{"formula": "4H-silicon carbide", "sg": "P63mc, no. 186", "case": "point defect Rh_Si, 4H, Si(h) site, q = +1", "xc": "PBEsol (partly with r²SCAN force constants) + T-matrix", "remark": "not checked against measurements; the defect's scattering is probably a little low; a charged defect's resonance can depend on the cell's size; from a small supercell, whose images affect the defect strongly", "lowest resonant phonon-scattering frequency, sharp or broad, from the scattering phase shifts [THz]": 4.2}
{"formula": "beta-Si3N4", "sg": "P63/m", "case": "O on N's site, 2c (on the threefold axis) N site, charge -1", "xc": "PBEsol (partly with r²SCAN force constants) + T-matrix", "remark": "not checked against measurements; the defect's scattering is probably a little low; a charged defect's resonance can depend on the cell's size; this method makes the pure crystal's conductivity far too high", "lowest resonant phonon-scattering frequency, sharp or broad, from the scattering phase shifts [THz]": 5.1}